First-principles data

* a-InGaZnO4 (6.9 OH/nm²), surface In atom (bonded to 4 O, and to C of the adsorbate; 1.3 Å below the adsorbate-free surface's top heavy atom) beside intact adsorbed MgCp2, coverage = 0.86/nm2: r2SCAN ΔSCF on r2SCAN+rVV10 geometries (remark: its lab check passed, but had no case like this; one small patch, and a learned potential made the glass; the surface is metastable, as it has a lower form; partly dissociated, with a bond stretched by over 18%; a bond of the surface opens) XPS chemical shift of In 3d5/2 from the substrate component 0.37 eV, initial-state contribution to the substrate-referenced indium 3d5/2 binding-energy shift 0.40 eV, core-hole screening contribution to the In 3d5/2 BE shift relative to the substrate signal -0.03 eV